{"formula": "Li₃LaNb₄O₁₂", "sg": "Im3̄, #204", "case": "Bi replacing Nb (Bi_Nb), 1 out of 8", "xc": "GGA-PBEsol", "energy of substitution [eV]": 4.81}
{"formula": "Sr2MgGa3Al4", "sg": "C222", "case": "Ca substituting for Sr, 1 in 6", "xc": "r²SCAN", "lattice parameter a [Å]": 6.199, "b-axis lattice constant [Å]": 6.199, "unit-cell parameter c [Å]": 11.30, "mean dopant–neighbour distance over the 16 closest atoms [Å]": 3.450, "relative change in volume per atom [%]": -0.933}
{"formula": "Ca2Pd6Sn", "sg": "P-3m1", "case": "(0001) surface, 6.0 Å film", "xc": "TM", "workfunction [eV]": 4.44}
{"formula": "Li2MgRuO4", "sg": "P2/m", "case": "neutral Li interstitial, 32-atom cell", "xc": "HSE12s", "calculated ε(lowest unoccupied) − ε(highest occupied) [eV]": 1.847, "total spin moment ms of the cell [μB]": 7, "highest spin moment of any atom [μB]": 1.366}
{"formula": "Nb6Mo5Ge", "sg": "Immm", "case": "(001) surface, 6.8 Å film", "xc": "r²SCAN+SOC", "workfunction [eV]": 4.82}
{"formula": "AgMnO₂ (100) surface", "sg": "C2/m, #12", "case": "10.7 Å thick", "xc": "r²SCAN", "remark": "not the ground state", "net magnetic moment μ [μB/atom]": 1.00}
{"formula": "Sc₄Pd₂AuAg", "sg": "R3̄m, #166", "case": "neutral Pd on the Au site (Pd_Au), 32-site supercell", "xc": "r²SCAN", "mean radial displacement of the defect's first coordination shell (positive outward) [Å]": -0.026, "largest host-atom relaxation distance [Å]": 0.027}
{"formula": "Rh₃AuZn₄", "sg": "Pmmm, #47", "case": "Cd replacing Au (Cd_Au), 1 out of 4", "xc": "r²SCAN", "energy of substitution [eV]": 0.50}